InGaSiF6 (P3m1) was studied in r2SCAN, where its phonon contribution to the Helmholtz free energy (T = 298 K) equals -3 meV/atom. Within r2SCAN+rVV10, Pt(SO4)2 (C2/m, monoclinic) is found to have a phonon contribution to the Helmholtz free energy (T = 600 K) of -1 meV/atom. SrGe3S4 (Pm, monoclinic) was studied in r2SCAN, where its phonon contribution to the Helmholtz free energy (T = 200 K) equals 8 meV/atom. InSbS (Cm, monoclinic) was studied in r2SCAN+rVV10, where its phonon contribution to the Helmholtz free energy (T = 200 K) equals -3 meV/atom. MgMnP2O7 (C2, monoclinic) was studied in r2SCAN+U, where its phonon contribution to the Helmholtz free energy (T = 600 K) equals -1 meV/atom. Ga5P3Se2S (Pmm2, orthorhombic) was studied in r2SCAN, where its phonon contribution to the Helmholtz free energy (T = 298 K) equals -4 meV/atom.